Computed values

SiH3(NMe2) adsorbed on fluorinated monoclinic HfO2(001), with 7.6 bridging F per nm², coverage 0.95 per nm², intact by r2SCAN+rVV10 (remark: one of several forms of this termination; the surface is metastable, as it has a lower form; at best metastable, as a reacted form is lower in r2SCAN+rVV10) => shortest bond from adsorbate N to surface Hf 2.41 Å, largest change in Si-N bond length on adsorption 0.103 Å, largest change in C-N bond length on adsorption 0.041 Å, largest change in Si-H bond length on adsorption -0.012 Å
N2* on Si-terminated HfSi(210) (cell axes b < c < a) by rev-vdW-DF2 => shortest bond from adsorbate N to surface Hf 2.27 Å, N-N bond length within the adsorbate 1.11 Å
(CH3)2NNH2 adsorbed on Hf/N-terminated HfN(100) by rev-vdW-DF2 (remark: the program warned about an electronic state) => shortest bond from adsorbate N to surface Hf 2.54 Å, longest C-N bond length within the adsorbate 1.48 Å, N-N bond length within the adsorbate 1.47 Å